First-principles data

crystal	space group	method	remark	result
CaAu2	Imma, orthorhombic	HSE06	-	density of states within about 0.2 eV of the Fermi energy 0.269 states/eV per atom
Mg2SiGeN4	Pc, monoclinic	PBEsol	-	polycrystalline P-wave velocity 8.738 km s⁻¹; aggregate shear-wave velocity VS 4.947 km s⁻¹; elastic Debye temperature θD 731.9 K
V2MoWO10	P-4, tetragonal	PBEsol	not the ground state; doubtful: the gap is so narrow that the bands may be crossed or inverted	calculated E_gap 0.1 eV
Na2AcLaSe4	P2/m, monoclinic	SevenNet-0 (machine-learned potential)	-	lowest Γ-point phonon frequency excluding acoustic modes (imaginary reported as negative) 43.79 cm⁻¹